Computed values

| compound | space group | case | method | lowest optical phonon at Γ (negative if imaginary) by r2SCAN [cm⁻¹] | highest phonon at Γ without the LO shift by r2SCAN [cm⁻¹] | lowest phonon among the waves that double the cell (negative if imaginary) by r2SCAN [cm⁻¹] | most imaginary phonon (negative, or 0 if there is none) by r2SCAN [cm⁻¹] | top of the phonon spectrum by r2SCAN [cm⁻¹] | mean phonon frequency by r2SCAN [cm⁻¹] |
|---|---|---|---|---|---|---|---|---|---|
| Sr2Zr7O16 | R-3 | - | r²SCAN, harmonic | 107 | 774 | 70 | 0 | 777 | 351 |
| double perovskite barium indium tantalate | - | - | r²SCAN, harmonic | 68 | 817 | 82 | 0 | 817 | 289 |
| NaSb | P2$_1$/c | - | r²SCAN, harmonic | 28 | 174 | 21 | 0 | 177 | 110 |
| Tl$_2$CdSiTe$_4$ | I$\bar{4}$2m | element: Tl | r²SCAN+rVV10, harmonic | 26 | 336 | 18 | 0 | 347 | 106 |
| LiMg3Zn | Cmcm | - | r²SCAN, harmonic | 80 | 360 | 69 | 0 | 360 | 201 |
| EuIr$_4$In$_2$Ge$_4$ | I$\bar{4}$2m | - | r²SCAN, harmonic | 64 | 301 | 56 | 0 | 314 | 148 |
| Th$_2$Ga$_4$Al$_3$ | Cmce | element: Al | r²SCAN, harmonic | 52 | 350 | 49 | 0 | 351 | 160 |
| PrHfF$_7$ | P2$_1$ | - | r²SCAN, harmonic | 34 | 639 | 28 | 0 | 639 | 250 |